Cu3Au-type Pt3Ti / DFT (PBE) / shear modulus: 111 GPa / Young's modulus: 288 GPa
C2N4S2 (C2/m, #12) / r2SCAN+D4 / volume: 15.8 Å³ per atom
antiperovskite AuORb3 / DFT (r2SCAN) / formation energy: -0.75 eV per atom
Cl2LiTl (I4/mcm, #140) / r2SCANh / calculated band gap: 2.76 eV
Tl2Bi2SnS6 (P-31m) / r2SCAN+rVV10 / shear modulus: 18 GPa / Young's modulus: 47 GPa
NaRbTe (P4/nmm, #129) / hybrid DFT (HSE06) / calculated least direct gap: 2.85 eV
(C2H6O)2(Br2) (C2/m, #12) / r2SCAN+D4 / volume: 11.5 Å³ per atom
MgO4V3 (I4/mmm, #139) / r2SCAN+U / net magnetic moment: 0.00 μB per atom